Crystal; System; Theory; Remark; Share of the named motion in the band [%]
α-cristobalite SiO2(101) with a single-silanol density of 4.9 nm⁻²; "band of the skeletal bend at Mo bonded to three N and O (mixed with the skeletal bend at N bonded to two C and Mo; 2 modes per cell) at the reacting site before the step O-Mo(NMe2)3* → O-MoH(NMe2)2* + MeN=CH2 (earlier: Mo(NMe2)4 binds at O-H and loses NMe2 as HNMe2), 1.6 nm² cell"; r2SCAN+rVV10; less sure, as it couples to atoms that were held; 40